CaRh2In2 (P4/mbm)
functional: r²SCAN
C_abs/V of a small sphere in water (400–700 nm): 19 μm²/μm³
C_abs/V of a small sphere in water (700–1350 nm): 5.9 μm²/μm³

Th3AlC3 (P4/mmm)
functional: r²SCAN
C_abs/V of a small sphere in water (400–700 nm): 18 μm²/μm³
C_abs/V of a small sphere in water (700–1350 nm): 6.5 μm²/μm³

HfNi5Si (P4/mmm)
functional: r²SCAN
C_abs/V of a small sphere in water (400–700 nm): 12 μm²/μm³
C_abs/V of a small sphere in water (700–1350 nm): 2.5 μm²/μm³

Sc4MgRhCu2 (R-3m)
functional: r²SCAN
C_abs/V of a small sphere in water (400–700 nm): 22 μm²/μm³
C_abs/V of a small sphere in water (700–1350 nm): 7.8 μm²/μm³

Sc2MnPd (P4/mmm)
functional: r²SCAN
C_abs/V of a small sphere in water (400–700 nm): 26 μm²/μm³
C_abs/V of a small sphere in water (700–1350 nm): 7.1 μm²/μm³

TiNiCu (Pnma)
functional: r²SCAN
C_abs/V of a small sphere in water (400–700 nm): 8.3 μm²/μm³
C_abs/V of a small sphere in water (700–1350 nm): 4.0 μm²/μm³

LaZn11Al (C2/m)
functional: r²SCAN
C_abs/V of a small sphere in water (400–700 nm): 8.1 μm²/μm³
C_abs/V of a small sphere in water (700–1350 nm): 2.7 μm²/μm³

LaCo2Ga2B (P4/mmm)
functional: r²SCAN
C_abs/V of a small sphere in water (400–700 nm): 15 μm²/μm³
C_abs/V of a small sphere in water (700–1350 nm): 6.2 μm²/μm³